GGA-PBEsol run on Pb3CdSn2S6 (Cmmm, orthorhombic), under biaxial strain of -0.75% in the (100) plane (remark: doubtful: the average over energy may be far from the value at the Fermi level itself, and can even change the other way) finished: DOS within ~0.4 eV of E_F = 0.059 states/eV per atom
PBE+D3(BJ) run on tellurium (Te) (Pm-3m, cubic), relaxed from Pm-3m finished: DOS within ~0.4 eV of E_F = 0.567 states/eV per atom
rev-vdW-DF2 run on CuFeSeTe (Pmm2), +1.6% biaxial strain in the (001) plane, other dimensions held finished: DOS within ~0.4 eV of E_F = 0.407 states/eV per atom, highest spin magnetic moment among all atomic sites = 2.888 Bohr magnetons, E_strain = 2.476 meV atom⁻¹, avg. in-plane stress (+ = tension) = 1.266 GPa
GGA-PBEsol run on Sr3ZrTiRuO9 (P3m1, trigonal) (remark: doubtful: the average over energy may be far from the value at the Fermi level itself, and can even change the other way) finished: DOS within ~0.4 eV of E_F = 0.209 states/eV per atom, spin polarisation near the Fermi level = -54.70 %
GGA-PBE run on La4MnFe3Si4 (P-4m2, tetragonal) finished: DOS within ~0.4 eV of E_F = 0.909 states/eV per atom, spin polarisation near the Fermi level = -18.45 %, highest spin magnetic moment among all atomic sites = 2.777 Bohr magnetons
GGA-PBE run on TiW2NbS8 (P3m1), -2% biaxial strain in the (0001) plane finished: DOS within ~0.4 eV of E_F = 0.285 states/eV per atom
rev-vdW-DF2 run on CrVAs2Cl2 (P-6m2), +1% uniaxial strain along [11-20] (remark: doubtful) finished: DOS within ~0.4 eV of E_F = 0.559 states/eV per atom, highest spin magnetic moment among all atomic sites = 0.707 Bohr magnetons, E_strain = -4.031 meV atom⁻¹
r²SCAN run on Ti2Nb3VN6 (Cm, monoclinic), (001) biaxial strain, ε_∥ = -3%, ε_⊥ = 0 finished: DOS within ~0.4 eV of E_F = 0.412 states/eV per atom
RPBE run on VO (I4/mmm), at 2 GPa finished: DOS within ~0.4 eV of E_F = 0.491 states/eV per atom, highest spin magnetic moment among all atomic sites = 2.033 Bohr magnetons
GGA-PBE run on Co3Ag (I4/mmm, tetragonal), ferromagnetic finished: DOS within ~0.4 eV of E_F = 1.248 states/eV per atom, spin polarisation near the Fermi level = -76.03 %, highest spin magnetic moment among all atomic sites = 1.785 Bohr magnetons
PBE+rVV10L run on LiV2O4 (P21/m), -1.5% uniaxial strain along [001] finished: DOS within ~0.4 eV of E_F = 0.513 states/eV per atom, spin polarisation near the Fermi level = 91.07 %, highest spin magnetic moment among all atomic sites = 1.383 Bohr magnetons
DFT-LDA run on VAsCl (Amm2, orthorhombic) finished: DOS within ~0.4 eV of E_F = 0.847 states/eV per atom, highest spin magnetic moment among all atomic sites = 0.893 Bohr magnetons
PBE+D4 run on In3Na5O4 (I4/mmm, tetragonal) finished: DOS within ~0.4 eV of E_F = 0.356 states/eV per atom
GGA-PBEsol run on Co3C (Pnma), -3.6% uniaxial strain along [100] finished: DOS within ~0.4 eV of E_F = 1.098 states/eV per atom, spin polarisation near the Fermi level = -47.49 %, highest spin magnetic moment among all atomic sites = 0.987 Bohr magnetons, longitudinal stress in uniaxial tension (+) or compression (−) = -12.88 GPa
r²SCAN+rVV10 run on Mg2Pt (P6222) finished: DOS within ~0.4 eV of E_F = 0.334 states/eV per atom
GGA-PBE run on Nb7CrN8 (P-3m1, trigonal), in the Mo7CrN8 lattice finished: DOS within ~0.4 eV of E_F = 0.365 states/eV per atom
DFT-LDA run on Y3Pd4 (R-3), +1.5% uniaxial strain along [0001] finished: DOS within ~0.4 eV of E_F = 0.514 states/eV per atom, E_strain = 1.558 meV atom⁻¹, longitudinal stress in uniaxial tension (+) or compression (−) = 1.694 GPa
GGA-PBE run on filled skutterudite LaFe4P12 (remark: doubtful) finished: DOS within ~0.4 eV of E_F = 0.305 states/eV per atom
GGA-PBEsol run on MoMn (P4/mmm, tetragonal) finished: DOS within ~0.4 eV of E_F = 1.308 states/eV per atom, highest spin magnetic moment among all atomic sites = 0.867 Bohr magnetons
rev-vdW-DF2 run on Pt3In2 (P6_3/mmc, hexagonal), under uniaxial strain of -2.25% in the [0001] direction, other dimensions fixed (remark: doubtful) finished: DOS within ~0.4 eV of E_F = 0.197 states/eV per atom
DFT-LDA run on MnAuNiIn (P-43m) finished: DOS within ~0.4 eV of E_F = 0.495 states/eV per atom, spin polarisation near the Fermi level = -8.33 %, highest spin magnetic moment among all atomic sites = 3.534 Bohr magnetons
PBE+D3(BJ) run on GaB5N4As2 (Amm2, orthorhombic), in the GaB5N4P2 lattice finished: DOS within ~0.4 eV of E_F = 0.093 states/eV per atom
DFT-LDA run on ordered W0.75Mo0.25Si2 (C2/m, monoclinic) finished: DOS within ~0.4 eV of E_F = 0.126 states/eV per atom
DFT-LDA run on W2MoN3 (R32, rhombohedral), R32 chemical order, 42% hetero-pairs finished: DOS within ~0.4 eV of E_F = 0.521 states/eV per atom, energy difference ΔE with respect to the R32 arrangement having 67% dissimilar-atom pairs = -1.482 meV atom⁻¹
GGA-PBE run on Mg10TlIn (C2, monoclinic), under biaxial strain of -3.6% in the (001) plane finished: DOS within ~0.4 eV of E_F = 0.395 states/eV per atom, avg. in-plane stress (+ = tension) = -1.784 GPa
r²SCAN run on Co6ZrSiGe5 (P6mm, hexagonal), at p = 10 GPa finished: DOS within ~0.4 eV of E_F = 0.528 states/eV per atom
DFT-LDA run on MgZn2-type ScFe2, under biaxial strain of -2% in the (10-10) plane finished: DOS within ~0.4 eV of E_F = 0.910 states/eV per atom, spin polarisation near the Fermi level = 3.04 %, highest spin magnetic moment among all atomic sites = 1.587 Bohr magnetons
r²SCAN+D3(BJ) run on elemental antimony (Sb) (P4/mmm, tetragonal) finished: DOS within ~0.4 eV of E_F = 0.479 states/eV per atom
GGA-PBE run on TiTaNbC3 (P-3m1, trigonal), P-3m1 chemical order, 33% hetero-pairs finished: DOS within ~0.4 eV of E_F = 0.335 states/eV per atom, energy relative to the ordered P3m1 structure = 0.565 meV atom⁻¹
r²SCAN run on ordered Ti0.375Hf0.25Zr0.375Si (Pmm2, orthorhombic) finished: DOS within ~0.4 eV of E_F = 0.481 states/eV per atom
WC run on GeWO5 (Amm2, orthorhombic) (remark: doubtful) finished: DOS within ~0.4 eV of E_F = 0.120 states/eV per atom
GGA-PBEsol run on NbSiC2 (P3m1) (remark: doubtful: the average over energy may be far from the value at the Fermi level itself, and can even change the other way) finished: DOS within ~0.4 eV of E_F = 0.325 states/eV per atom